Computed values

| Crystal | Symmetry | Method | Remark | Heat of formation [eV per atom] |
|---|---|---|---|---|
| VRuCoSi3 | Pmm2 | DFT-HSE06 | doubtful: it includes the strain energy of another functional's geometry | -0.36 |
| Al4N2PAs | Pmm2 | r2SCAN+D3(BJ) | - | -0.39 |